Computed values

We ran r2SCAN+rVV10 on a lone molybdenum adatom on a pseudomorphic Rh monolayer film on Ru(0001) (remark: this method missed its lab check on metal adatoms; the added element's arrangement is assumed) and found that its adatom adsorption energy, E_ads = E(slab+atom) − E(slab) − E(atom) is -4.320 eV.

We ran RPBE on an isolated Co adatom on Cu(111) with 25% Si in the top layer (remark: the same calculation in r2SCAN+rVV10 missed its lab check on metal adatoms; the added element's arrangement is assumed) and found that its adatom adsorption energy, E_ads = E(slab+atom) − E(slab) − E(atom) is -2.697 eV.